Simulation summary

Compound, Functional, Remark, Result
surface reaction RuCl4* + Al* → RuCl3* + AlCl* on the Al-terminated RuAl(100) surface, rev-vdW-DF2, "the saddle is only one stage's, and another may be higher; DFT didn't follow the whole path", "Ru–Cl distance in the transition state, breaking bond 2.40 Å; forming Cl-Al bond distance at the TS 3.25 Å; magnitude of the imaginary frequency at the transition state in the rigid-slab approximation 48 cm^-1; net QTAIM charge on the adsorbate in the transition state -2.69 e; ΔE_ZPE‡ for the forward reaction -0.01 eV"
surface reaction RuCl2(CO)2_ads → RuCl(CO)2_ads + Cl_ads on single-crystal Ru(0001), rev-vdW-DF2, -, "Ru–Cl distance in the transition state, breaking bond 3.26 Å; magnitude of the imaginary frequency at the transition state in the rigid-slab approximation 68 cm^-1; net QTAIM charge on the adsorbate in the transition state -1.18 e; ΔE_ZPE‡ for the forward reaction -0.01 eV"